Calculations on KAgMgF4 [I4mm] with r2SCAN yield a ΔHf of -2.83 eV atom⁻¹.
Calculations on trigonal ZnCuBa2O2Se2 [P3m1] with r2SCAN yield a ΔHf of -1.74 eV atom⁻¹.
Calculations on RbSrAcCl6 [P-31c] with r2SCAN+rVV10 yield a ΔHf of -2.70 eV atom⁻¹.
With r2SCAN, we obtain for orthorhombic InAg14Cu [Amm2] a ΔHf of 0.01 eV atom⁻¹.